According to r2SCAN, of the electrons alone, at long wavelengths, AcOBr in P4/nmm has a n of 2.016 and a birefringence δ of 0.039.